Computed values

formula & space group & system & theory & net spin moment of the cell [μB] & largest spin moment on one atom [μB] \\
\hline
KNbO3 & Pm & Ir substituting for Nb, 1 in 6 & vdW-DF-C09 & 2 & 0.932 \\
CaMnCl6 & C2 & neutral Cl monovacancy (site 2 of 3), cell size N_atoms = 32 & r2SCAN+rVV10 & 13 & 3.662 \\